Computed values

According to PBEsol, tetragonal NaLaTi₂O₆ (sodium lanthanum titanate) (space group P4/mmm) (remark: doubtful) has a harmonic mean of the directional hole effective masses of 1.177 mₑ.
According to RPBE, monoclinic HfZrTi₂O₈ (space group Pm) (uniaxial [001] strain of +2%) (remark: doubtful) has a harmonic mean of the directional hole effective masses of 2.857 mₑ.